Simulation summary

Sc$_{6}$Ni$_{2}$Ge in Immm
functional: r2SCAN
volume-specific absorption cross-section σ$_{abs}$/V of a small sphere in H₂O (400–700 nm): 17 μm²/μm³
volume-specific absorption cross-section σ$_{abs}$/V of a small sphere in H₂O (700–1350 nm): 5.5 μm²/μm³

Rh$_{2}$Al$_{9}$ in P2$_{1}$/c
functional: r2SCAN
volume-specific absorption cross-section σ$_{abs}$/V of a small sphere in H₂O (400–700 nm): 9.1 μm²/μm³
volume-specific absorption cross-section σ$_{abs}$/V of a small sphere in H₂O (700–1350 nm): 3.6 μm²/μm³

CaAu$_{5}$Ga$_{2}$ in Immm
functional: r2SCAN
volume-specific absorption cross-section σ$_{abs}$/V of a small sphere in H₂O (400–700 nm): 24 μm²/μm³
volume-specific absorption cross-section σ$_{abs}$/V of a small sphere in H₂O (700–1350 nm): 3.4 μm²/μm³

Sr2Pt3AuBi4 in P-4m2
functional: r²SCAN+rVV10
volume-specific absorption cross-section σ$_{abs}$/V of a small sphere in H₂O (400–700 nm): 20 μm²/μm³
volume-specific absorption cross-section σ$_{abs}$/V of a small sphere in H₂O (700–1350 nm): 6.3 μm²/μm³

CrNi$_{9}$In$_{2}$ in P4/mmm
functional: r2SCAN
volume-specific absorption cross-section σ$_{abs}$/V of a small sphere in H₂O (400–700 nm): 16 μm²/μm³
volume-specific absorption cross-section σ$_{abs}$/V of a small sphere in H₂O (700–1350 nm): 2.8 μm²/μm³

La$_{3}$Pt$_{4}$Sn$_{4}$ in Immm
functional: r2SCAN
volume-specific absorption cross-section σ$_{abs}$/V of a small sphere in H₂O (400–700 nm): 15 μm²/μm³
volume-specific absorption cross-section σ$_{abs}$/V of a small sphere in H₂O (700–1350 nm): 5.5 μm²/μm³

Mg3IrAl3Si2 in P-62m
functional: r2SCAN
volume-specific absorption cross-section σ$_{abs}$/V of a small sphere in H₂O (400–700 nm): 11 μm²/μm³
volume-specific absorption cross-section σ$_{abs}$/V of a small sphere in H₂O (700–1350 nm): 7.1 μm²/μm³

PdAg$_{4}$Au$_{5}$ in P4/mmm
functional: r2SCAN
volume-specific absorption cross-section σ$_{abs}$/V of a small sphere in H₂O (400–700 nm): 31 μm²/μm³
volume-specific absorption cross-section σ$_{abs}$/V of a small sphere in H₂O (700–1350 nm): 2.3 μm²/μm³